tetragonal MgSnN2 [I-42d, #122], O at the N position by r2SCAN with HSE06 band edges -> ε(0/+) − Ev 2.15 eV, Ec − ε(0/+) 0.03 eV
calcite-type FeBO3(10-14) surface [R-3c, #167], O termination above FeBO, from the bulk band edges by DFT-HSE06 -> conduction band minimum below the vacuum level 4.91 eV
rhombohedral Y3Pd4(10-11) surface [R-3, #148], half a layer of Pd termination above Pd and Y by DFT-r2SCAN -> work function 3.25 eV
rhombohedral Mg2NiCu3(0001) surface [R-3m, #166], half a layer of Mg termination above Ni and, on the other side, half a layer of Mg termination above 3 Cu by DFT-r2SCAN -> mean specific surface energy 1.56 J m-2, average isotropic surface stress (positive = tensile) 0.6 N/m